Computed values

DFT (PBE) gives low quartz (SiO2) a static permittivity of 5. When SiO2 (P3121) is measured, the static permittivity is 4.5 (quartz, approximate).

DFT (PBEsol) gives rhombohedral Rb2O6IBr in R3m a static permittivity of 8.

DFT (PBE) gives CdHgZnS3 in Cm (remark: doubtful) a static permittivity of 14.

DFT (PBEsol) predicts that cubic cesium rubidium hydride Cs3RbH4 in Pm-3m has a static permittivity of 11.